At the DFT-PBEsol level, a (001) slab of CrB-type PbBa (14.4 Å film) shows a DOS near EF (about ±0.2 eV) of 0.563 states/eV per atom. At the DFT-PBEsol level, FeMoP (Pnma, no. 62) shows a mean atomic volume of 12 Å3/atom.